HSE06 hybrid DFT run on hexagonal WC [P-6m2], Sc substituting for W, 1 in 18 finished: energy of substitution = 2.32 eV
GAM run on Ba₂Au₄Sn₃Sb [C222], silver substitutional on gold (Ag_Au) (site 1 of 3), 1 in 12 (remark: doubtful: it includes the strain energy of another functional's geometry) finished: energy of substitution = 0.47 eV
mBEEF run on MgMoN2 [P63/mmc], Au substituting for Mg, 1 in 8 (remark: doubtful: it includes the strain energy of another functional's geometry) finished: energy of substitution = 7.43 eV
MACE-MPA-0 (machine-learned potential) run on HfTi₄C₂N₃ [I4mm], zirconium substitutional on hafnium (Zr_Hf), 1 in 5 finished: energy of substitution = 0.36 eV
r2SCAN meta-GGA run on Zn₂Ti₃O₈ [C2/m], antimony substitutional on zinc (Sb_Zn), 1 in 4 finished: energy of substitution = 2.46 eV
r2SCAN meta-GGA run on La₂ScPd₄Sb₃ [C222], yttrium substitutional on lanthanum (Y_La), 1 in 6 finished: energy of substitution = 0.47 eV
GGA-PBEsol run on Fe₃CoPtNi₃ [P4mm], palladium substitutional on nickel (Pd_Ni) (next to 4 Fe, 4 Ni and 4 Pt), 1 in 12 finished: energy of substitution = 0.35 eV
rev-vdW-DF2 run on CuAl2-type AgIn₂, arsenic substitutional on indium (As_In), 1 in 16 (remark: doubtful: it includes the strain energy of another functional's geometry) finished: energy of substitution = 0.29 eV
r2SCAN meta-GGA run on Ti₃Cu₄ [I4/mmm], scandium substitutional on titanium (Sc_Ti) (10-fold site), 1 in 15 finished: energy of substitution = -0.15 eV
r2SCAN meta-GGA run on TaPt [P4/nmm], Pd substituting for Pt, 1 in 16 finished: energy of substitution = 0.53 eV
SOGGA run on Sr4Au5Ge3 [Cm], In substituting for Au (site 4 of 5), 1 in 15 (remark: doubtful: it includes the strain energy of another functional's geometry) finished: energy of substitution = 0.29 eV
PET-OMat-S (machine-learned potential) run on V7Rh [I4/mmm], Cr substituting for V (next to 1 Rh and 13 V), 1 in 28 finished: energy of substitution = 0.01 eV
PET-OMat-S (machine-learned potential) run on PdSe₂ [Pa3̄], sodium substitutional on palladium (Na_Pd), 1 in 8 finished: energy of substitution = -0.77 eV
r2SCAN meta-GGA run on SrAgCu [I4̄m2], manganese substitutional on copper (Mn_Cu), 1 in 10 finished: energy of substitution = 0.74 eV
r2SCAN meta-GGA run on LaPdZnGe₂ [I4̄m2], indium substitutional on zinc (In_Zn), 1 in 5 finished: energy of substitution = 0.50 eV
GGA-PBEsol run on Ti₆ZnBi [P6̄m2], antimony substitutional on bismuth (Sb_Bi), 1 in 6 finished: energy of substitution = -1.20 eV
GGA-PBEsol run on MnFe8Pt3 [P2/m], Pb substituting for Pt (next to 11 Fe and 1 Mn), 1 in 6 (remark: not the ground state; doubtful) finished: energy of substitution = 1.75 eV
GGA-PBEsol run on Pd₄Ni₄Ge₅Si₃ [Pm], aluminum substitutional on nickel (Al_Ni) (next to 5 Ge, 3 Ni, 1 Pd and 1 Si), 1 in 8 finished: energy of substitution = 1.46 eV
HSE06 hybrid DFT run on PtPdAuBi [F4̄3m], magnesium substitutional on bismuth (Mg_Bi), 1 in 8 finished: energy of substitution = -1.22 eV
DFT-LDA run on SrRh6Sb3As [P-6m2], Pt substituting for Rh (11-fold site), 1 in 18 (remark: doubtful: it includes the strain energy of another functional's geometry) finished: energy of substitution = 0.35 eV
GGA-PBEsol run on Ag₂CuAsO₄ [P1], gold substitutional on silver (Au_Ag) (8-fold site), 1 in 10 finished: energy of substitution = 0.98 eV
SG4 run on Sr₃Sc₄O₉ [R3], lanthanum substitutional on scandium (La_Sc) (site 2 of 4), 1 in 8 (remark: doubtful: it includes the strain energy of another functional's geometry) finished: energy of substitution = 0.79 eV
rMS-RPBEl run on Cs2MnFeC6N6 [I4/mmm], B substituting for C, 1 in 12 (remark: doubtful: it includes the strain energy of another functional's geometry) finished: energy of substitution = -0.06 eV
r²SCAN+D3(BJ)-ATM run on Rb₂Cu₂HfTe₄ [C222], bismuth substitutional on tellurium (Bi_Te), 1 in 16 (remark: doubtful: it includes the strain energy of another functional's geometry) finished: energy of substitution = 2.04 eV